amorphous InGaZnO_x (In/Ga/Zn molar ratio 3/1/1), O atom (bonded to 2 In and 2 Zn; 3.05 Å from the defect) at interstitial H (charge -1; as H on metal; nearest metals Zn at 1.7 Å, In at 1.9 Å, Zn at 2.3 Å, In at 2.7 Å and In at 3.3 Å) / r2SCAN (remark: not checked against measurements; a learned potential made the glass; usually not the lowest form at this charge; includes a lasting rearrangement of the glass; without the cell's charged background, about 0.2 eV higher per unit of positive charge; with the core hole its sign may differ) / initial-state ΔBE(O 1s) vs. the O mean in the defect-free film: -0.02 eV / initial-state chemical shift of the O 1s XPS binding energy from the same atom's defect-free value: -0.09 eV
InGaZnO$_{4}$ quenched into the amorphous state at 3 K ps⁻¹, O atom (bonded to 2 In, 1 Ga and 1 Zn; 3.63 Å from the defect) at interstitial H (charge -1; as a hydroxyl; nearest metals Ga at 2.4 Å, Zn at 2.6 Å, Ga at 2.6 Å, In at 2.7 Å and In at 2.9 Å) / r2SCAN (remark: not checked against measurements; a learned potential made the glass; metals trap two of the electrons, and in HSE06 such forms are almost never as stable as charge +1; includes a lasting rearrangement of the glass; without the cell's charged background, about 0.2 eV higher per unit of positive charge; with the core hole its sign may differ) / initial-state ΔBE(O 1s) vs. the O mean in the defect-free film: 0.18 eV / initial-state chemical shift of the O 1s XPS binding energy from the same atom's defect-free value: 0.14 eV
amorphous In-Ga oxide (In:Ga = 1:1), O atom (bonded to 1 In and 2 Ga; 3.16 Å from the defect) at interstitial H (charge -1; as a hydroxyl; nearest metals In at 2.6 Å, In at 2.7 Å, Ga at 2.8 Å, In at 2.8 Å and In at 3.0 Å) / r2SCAN (remark: not checked against measurements; a learned potential made the glass; the structure isn't a minimum in HSE06; metals trap two of the electrons, and in HSE06 such forms are almost never as stable as charge +1; includes a lasting rearrangement of the glass; without the cell's charged background, about 0.2 eV higher per unit of positive charge; with the core hole its sign may differ) / initial-state ΔBE(O 1s) vs. the O mean in the defect-free film: -0.27 eV / initial-state chemical shift of the O 1s XPS binding energy from the same atom's defect-free value: -0.55 eV
amorphous-phase Ga$_{2}$O$_{3}$, O atom (bonded to 4 Ga; 2.90 Å from the defect) at an O vacancy (charge +2; the missing O was bonded to 3 Ga; nearest metals Ga at 2.3 Å, Ga at 2.4 Å, Ga at 2.7 Å, Ga at 3.0 Å and Ga at 3.3 Å) / r2SCAN (remark: not checked against measurements; a learned potential made the glass; without the cell's charged background, about 0.2 eV higher per unit of positive charge; with the core hole its sign may differ) / initial-state ΔBE(O 1s) vs. the O mean in the defect-free film: 0.86 eV / initial-state chemical shift of the O 1s XPS binding energy from the same atom's defect-free value: 0.26 eV
amorphous InGaZnO_x (In/Ga/Zn molar ratio 1/1/4), O atom (bonded to 1 In and 3 Zn; 3.87 Å from the defect) at interstitial H (charge -1; as a hydroxyl; nearest metals Ga at 2.4 Å, Zn at 2.5 Å, Zn at 2.6 Å, Ga at 2.8 Å and Ga at 3.0 Å) / r2SCAN (remark: not checked against measurements; a learned potential made the glass; it may ionize in a larger cell; metals trap two of the electrons, and in HSE06 such forms are almost never as stable as charge +1; without the cell's charged background, about 0.2 eV higher per unit of positive charge; with the core hole its sign may differ) / initial-state ΔBE(O 1s) vs. the O mean in the defect-free film: -0.31 eV / initial-state chemical shift of the O 1s XPS binding energy from the same atom's defect-free value: -0.09 eV
amorphous-phase In$_{2}$O$_{3}$, O atom (bonded to 3 In; 2.96 Å from the defect) at interstitial H (charge +1; as a hydroxyl; nearest metals In at 2.9 Å, In at 2.9 Å, In at 2.9 Å, In at 3.1 Å and In at 3.1 Å) / r2SCAN (remark: not checked against measurements; a learned potential made the glass; without the cell's charged background, about 0.2 eV higher per unit of positive charge; with the core hole its sign may differ) / initial-state ΔBE(O 1s) vs. the O mean in the defect-free film: -0.32 eV / initial-state chemical shift of the O 1s XPS binding energy from the same atom's defect-free value: -0.06 eV
amorphous In-Ga-Zn oxide (In:Ga:Zn = 5:1:6), O atom (bonded to 2 In, 1 Ga and 1 Zn; 2.90 Å from the defect) at an O vacancy holding two H (charge 0; as two H on metals; the missing O was bonded to 3 In; nearest metals In at 2.0 Å, In at 2.4 Å, In at 2.5 Å, In at 2.6 Å and In at 3.1 Å) / r2SCAN (remark: not checked against measurements; a learned potential made the glass; includes a lasting rearrangement of the glass; with the core hole its sign may differ) / initial-state ΔBE(O 1s) vs. the O mean in the defect-free film: 0.46 eV / initial-state chemical shift of the O 1s XPS binding energy from the same atom's defect-free value: 0.09 eV
a-GaZnO (Ga:Zn = 5:1), O atom (bonded to 3 Ga; 2.80 Å from the defect) at an O vacancy holding two H (charge +2; as one H on metal and a hydroxyl; the missing O was bonded to 2 Ga and 2 Zn; nearest metals Ga at 1.8 Å, Zn at 2.2 Å, Ga at 2.3 Å, Zn at 2.5 Å and Ga at 3.2 Å) / r2SCAN (remark: not checked against measurements; a learned potential made the glass; without the cell's charged background, about 0.2 eV higher per unit of positive charge; with the core hole its sign may differ) / initial-state ΔBE(O 1s) vs. the O mean in the defect-free film: 0.38 eV / initial-state chemical shift of the O 1s XPS binding energy from the same atom's defect-free value: 0.38 eV
amorphous In-Ga-Zn oxide (In:Ga:Zn = 4:2:3), O atom (bonded to 3 In and 1 Zn; 3.39 Å from the defect) at an O vacancy holding one H (charge -1; as H on metal; the missing O was bonded to 3 In and 1 Zn; nearest metals In at 1.9 Å, In at 2.2 Å, In at 2.2 Å, In at 2.4 Å and Zn at 2.9 Å) / r2SCAN (remark: not checked against measurements; a learned potential made the glass; it may ionize in a larger cell; metals trap two of the electrons, and in HSE06 such forms are almost never as stable as charge +1; without the cell's charged background, about 0.2 eV higher per unit of positive charge; with the core hole its sign may differ) / initial-state ΔBE(O 1s) vs. the O mean in the defect-free film: 0.23 eV / initial-state chemical shift of the O 1s XPS binding energy from the same atom's defect-free value: 0.15 eV
a-InGaO (In:Ga = 3:1), O atom (bonded to 3 In and 1 Ga; 3.75 Å from the defect) at interstitial H (charge -1; as H on metal; nearest metals In at 1.8 Å, In at 2.1 Å, In at 3.1 Å, In at 3.5 Å and In at 3.7 Å) / r2SCAN (remark: not checked against measurements; a learned potential made the glass; usually not the lowest form at this charge; without the cell's charged background, about 0.2 eV higher per unit of positive charge; with the core hole its sign may differ) / initial-state ΔBE(O 1s) vs. the O mean in the defect-free film: 0.62 eV / initial-state chemical shift of the O 1s XPS binding energy from the same atom's defect-free value: -0.10 eV
amorphous InGaZnO_x (In/Ga/Zn molar ratio 1/2/1), O atom (bonded to 2 In and 1 Ga; 2.79 Å from the defect) at interstitial H (charge -1; as H on metal; nearest metals Ga at 1.6 Å, Ga at 2.4 Å, Ga at 2.7 Å, Ga at 2.8 Å and Zn at 3.4 Å) / r2SCAN (remark: not checked against measurements; a learned potential made the glass; usually not the lowest form at this charge; without the cell's charged background, about 0.2 eV higher per unit of positive charge; with the core hole its sign may differ) / initial-state ΔBE(O 1s) vs. the O mean in the defect-free film: -0.47 eV / initial-state chemical shift of the O 1s XPS binding energy from the same atom's defect-free value: -0.09 eV
a-GaZnO (Ga:Zn = 1:1), O atom (bonded to 1 Ga and 3 Zn; 3.97 Å from the defect) at an O vacancy holding two H (charge 0; as two H on metals; the missing O was bonded to 2 Ga and 2 Zn; nearest metals Ga at 1.9 Å, Zn at 2.3 Å, Zn at 2.7 Å, Zn at 3.0 Å and Ga at 3.0 Å) / r2SCAN (remark: not checked against measurements; a learned potential made the glass; with the core hole its sign may differ) / initial-state ΔBE(O 1s) vs. the O mean in the defect-free film: 0.25 eV / initial-state chemical shift of the O 1s XPS binding energy from the same atom's defect-free value: 0.17 eV
a-InGaO (In:Ga = 1:2), O atom (bonded to 3 Ga; 3.25 Å from the defect) at an O vacancy (charge 0; the missing O was bonded to 1 In and 2 Ga; nearest metals Ga at 1.6 Å, Ga at 1.7 Å, In at 2.2 Å, In at 3.3 Å and Ga at 3.5 Å) / r2SCAN (remark: not checked against measurements; a learned potential made the glass; with the core hole its sign may differ) / initial-state ΔBE(O 1s) vs. the O mean in the defect-free film: 0.34 eV / initial-state chemical shift of the O 1s XPS binding energy from the same atom's defect-free value: 0.07 eV
amorphous In-Zn oxide (In:Zn = 1:5), O atom (bonded to 1 In and 3 Zn; 3.26 Å from the defect) at an O vacancy (charge +2; the missing O was bonded to 2 In and 2 Zn; nearest metals In at 1.8 Å, Zn at 2.2 Å, Zn at 2.5 Å, In at 2.9 Å and Zn at 3.2 Å) / r2SCAN (remark: not checked against measurements; a learned potential made the glass; without the cell's charged background, about 0.2 eV higher per unit of positive charge; with the core hole its sign may differ) / initial-state ΔBE(O 1s) vs. the O mean in the defect-free film: -0.08 eV / initial-state chemical shift of the O 1s XPS binding energy from the same atom's defect-free value: -0.09 eV
amorphous InGaZnO_x (In/Ga/Zn molar ratio 1/3/6), O atom (bonded to 1 Ga and 3 Zn; 2.46 Å from the defect) at an O vacancy (charge 0; the missing O was bonded to 1 Ga and 2 Zn; nearest metals Ga at 1.5 Å, Zn at 1.6 Å, Zn at 2.6 Å, Ga at 2.9 Å and Zn at 3.7 Å) / r2SCAN (remark: not checked against measurements; a learned potential made the glass; includes a lasting rearrangement of the glass; with the core hole its sign may differ) / initial-state ΔBE(O 1s) vs. the O mean in the defect-free film: -0.09 eV / initial-state chemical shift of the O 1s XPS binding energy from the same atom's defect-free value: -0.15 eV
amorphous InGaZnO_x (In/Ga/Zn molar ratio 3/1/2), O atom (bonded to 1 In, 1 Ga and 2 Zn; 2.85 Å from the defect) at interstitial H (charge -1; as H on metal; nearest metals Zn at 1.8 Å, In at 1.9 Å, In at 2.8 Å, Zn at 3.1 Å and Ga at 3.3 Å) / r2SCAN (remark: not checked against measurements; a learned potential made the glass; usually not the lowest form at this charge; without the cell's charged background, about 0.2 eV higher per unit of positive charge; with the core hole its sign may differ) / initial-state ΔBE(O 1s) vs. the O mean in the defect-free film: 0.26 eV / initial-state chemical shift of the O 1s XPS binding energy from the same atom's defect-free value: -0.05 eV